DFT results

GdMoB<sub>4</sub> (space group Pbam); r2SCAN meta-GGA; average Bader volume per Gd atom: 14.6 Å3; average Bader volume per Mo atom: 13.2 Å3; average Bader volume per B atom: 9.2 Å3
MoTe4Br (space group P-1); r2SCAN+rVV10 shifted to the HSE06 gap; principal refractive index at 589 nm (23° from b): 3.80; n (λ = 589 nm, E at 3° to a): 4.17; refractive index (589 nm, 47° from c): 4.81
Mg<sub>2</sub>Ni<sub>3</sub>Sn (space group P6<sub>3</sub>/mmc); r2SCAN meta-GGA; E<sub>form</sub>: -0.22 eV per atom
Sn<sub>5</sub>As<sub>4</sub>Se (space group C2/m); r2SCAN meta-GGA; mean net atomic charge of Sn from Bader analysis: 0.77 e; mean net atomic charge of As from Bader analysis: -0.75 e; mean net atomic charge of Se from Bader analysis: -0.83 e
strontium yttrium tantalate (space group C2/m); r2SCAN shifted to the HSE06 gap; refractive index for 589 nm light polarised parallel to the b-axis: 1.98; n (λ = 589 nm, E at 18° to a): 1.99; refractive index (589 nm, 17° from c): 2.00
YRh<sub>4</sub>ZnAl<sub>2</sub> (space group P4/mmm); r2SCAN meta-GGA; reflectance at 450 nm: 44 %; reflectance at 550 nm: 53 %; reflectance at 633 nm: 52 %; reflectance at 650 nm: 51 %
Si2NCl5 (space group P21/c); r2SCAN+rVV10; 3p-projected electron count per Si site in the occupied bands: 1.1; occupied Si 3p band center relative to the valence band maximum: -3.84 eV; 2p-projected electron count per N site in the occupied bands: 4.6; occupied N 2p band center relative to the valence band maximum: -3.17 eV; 3p-projected electron count per Cl site in the occupied bands: 5.3; occupied Cl 3p band center relative to the valence band maximum: -1.89 eV
C<sub>15</sub>H<sub>17</sub>N<sub>5</sub>S<sub>2</sub> (space group P-1); r2SCAN+rVV10; average Bader volume per C atom: 9.2 Å3; average Bader volume per H atom: 6.3 Å3; average Bader volume per N atom: 13.1 Å3; average Bader volume per S atom: 29.3 Å3
TiV<sub>2</sub>S<sub>6</sub> (space group C2/m); r2SCAN+rVV10; ρλ figure of merit along the worst transport axis: 703 ×10⁻¹⁶ Ω m²; spin polarisation of the current: 15 %
V<sub>2</sub>NiRh (space group P4/mmm); r2SCAN meta-GGA; reflectance at 450 nm: 61 %; reflectance at 550 nm: 65 %; reflectance at 633 nm: 67 %; reflectance at 650 nm: 67 %
TaNb3Ru4 (space group P4/mmm); r2SCAN meta-GGA; reflectance at 450 nm: 60 %; reflectance at 550 nm: 54 %; reflectance at 633 nm: 54 %; reflectance at 650 nm: 54 %
ordered Cd<sub>0.5</sub>Zn<sub>0.5</sub>GeAs<sub>2</sub> (space group I-4); r2SCAN meta-GGA; electron DOS mass m<sub>de</sub>: 0.031 m_e; CB effective density of states at 300 K: 1.4e+17 cm^-3; energy distance from the lowest conduction band to the next: 1.17 eV; m<sub>h</sub>: 0.34 m_e; hole density-of-states effective mass: 0.55 m_e; N<sub>v</sub> at 300 K: 1e+19 cm^-3
Cu<sub>3</sub>P<sub>11</sub> (space group Cm); r2SCAN meta-GGA; shear modulus: 54.6 GPa; modulus of elasticity in tension: 131 GPa; lateral contraction ratio ν: 0.20; ρ: 3.50 g/cm3; hydrostatic bulk modulus: 72.6 GPa; universal anisotropic index: 0.31
Sr<sub>2</sub>YAu<sub>2</sub> (space group P4/mbm); r2SCAN meta-GGA; reflectance at 450 nm: 63 %; reflectance at 550 nm: 60 %; reflectance at 633 nm: 65 %; reflectance at 650 nm: 67 %
Y<sub>2</sub>Rh<sub>4</sub>Ga<sub>3</sub>Ge (space group P-4m2); r2SCAN meta-GGA; DOS(E<sub>F</sub>): 0.51 per eV per atom
CdVF6 (space group P-1); r2SCAN+U; elastic constant C<sub>24</sub>: 13.6 GPa; elastic constant C<sub>25</sub>: -10.5 GPa; elastic constant C<sub>26</sub>: 1.7 GPa; elastic constant C<sub>34</sub>: -1.0 GPa; elastic constant C<sub>35</sub>: 0.1 GPa; elastic constant C<sub>36</sub>: -0.3 GPa